Simulation summary

r2SCAN molecular dynamics run on amorphous Si2N2O with 1.7 NH2, 3.4 OH and 3.4 NH per nm², recoil ejection of OH from the surface, kick along the outward normal to the group OH as a whole, which has 1 O-Si bond to the surface and whose O lies 1.02 Å below the highest atom, 1.18 nm² cell at 0 K, one trajectory after a recoil of 7.624 eV (remark: a learned potential made the glass) finished: kinetic energy of the OH along the normal (at 5.84 fs) = 6.16 eV, kinetic energy of the OH along the normal (at 12.97 fs) = 4.00 eV, kinetic energy of the OH along the normal (at 20.83 fs) = 2.45 eV, kinetic energy of the OH along the normal (at 31.49 fs) = 1.45 eV, kinetic energy of the OH along the normal (at 44.96 fs) = 0.94 eV, kinetic energy of the OH along the normal (at 62.96 fs) = 0.66 eV